Simulation summary

Crystal	Space group	Case	Method	Remark	Integrated spin magnetization in the atom's Voronoi volume [electrons]
monoclinic HfO2	P21/c	Si on Hf's site next to Y on Hf's site, charge 0, spin 1/2, about C1 symmetry, nucleus: Hf with 7 O at 2.02 to 2.32 Å, 2.12 Å from the atom with the most spin	r2SCAN on HSE06 geometries	a lower, rearranged state exists	-0.002
3C-SiC	F-43m	Ag on Si's site, 3C polytype, charge -1, spin 1, about C3v symmetry, nucleus: Si with 4 C at 1.82 to 1.89 Å, 1.82 Å from the atom with the most spin, mean of 3 alike	PBEsol on HSE06 geometries	-	0.005